Calculated properties

Calculations on fluorine interstitial in a-InGaZnO$_{4}$ (site of a twofold-coordinated fluoride anion at charge -1, F–In distances of 2.10 and 2.23 Å, Fermi energy at the conduction band edge, with respect to ½F$_{2}$) with HISS (remark: a learned potential made the glass; not checked against measurements; one site in one model) yield an E^f (q = -1) of -3.72 eV.

Calculations on dissociative ionization of gas-phase SiHFI$_{2}$ by electron impact to give SiHFI⁺ + I + 2e⁻ with r²SCAN-D4//ωB97X-D3(BJ) (remark: not checked against measurements) yield a thermochemical threshold at 0 K of 10.93 eV.